DFT results

| compound | symmetry | case | method | remark | result |
|---|---|---|---|---|---|
| TeMoO6 | #25 | at 3 GPa | DFT-LDA | doubtful | density of states within about 0.2 eV of the Fermi level 0.153 states/eV per atom |
| NbMoSe4 | #187 | - | DFT-LDA | - | density of states within about 0.2 eV of the Fermi level 0.474 states/eV per atom |
| cubic perovskite SrNbO3 | #221 | -0.5% uniaxial strain along [110] | GGA-PBE | doubtful | density of states within about 0.2 eV of the Fermi level 0.251 states/eV per atom |
| Sr2TiRuO6 | P4/mmm | +3% uniaxial strain along [100], other dimensions held | GGA-PBE | - | density of states within about 0.2 eV of the Fermi level 0.379 states/eV per atom; energy relative to the unstrained cell 8.914 meV/atom; uniaxial stress, positive in tension 7.974 GPa |
| HfSnP2I2 | #6 | -3% biaxial strain in the (100) plane, other dimensions held | PBE+D3(BJ) | - | density of states within about 0.2 eV of the Fermi level 0.308 states/eV per atom; energy relative to the unstrained cell 14.36 meV/atom; mean in-plane stress, positive in tension -3.001 GPa |
| Fe7Pt | #229 | - | GGA-PBE | - | density of states within about 0.2 eV of the Fermi level 0.830 states/eV per atom; spin polarisation near the Fermi level 3.96 %; largest spin moment on one atom 2.537 μB |
| Si3CGe2 | #156 | at 8 GPa | GFN1-xTB (tight binding) | - | density of states within about 0.2 eV of the Fermi level 0.131 states/eV per atom |
| VZrC2 | #166 | - | SCAN | - | density of states within about 0.2 eV of the Fermi level 0.435 states/eV per atom; mean Fermi velocity 4.158 10⁵ m/s |